First-principles data

r²SCAN ΔSCF gives an indium–sulfur defect pair (InSi–SSi) in Si (charge +1, atom: S with 3 Si at 2.35 to 2.36 Å and 1 In at 2.73 Å, part of the defect) (remark: such values missed their lab check, which had only other elements; one k-point can split like atoms by about 0.3 eV) an initial-state contribution to the S 2p core-level shift relative to substitutional S on the Si site in charge state 0 of 0.57 eV.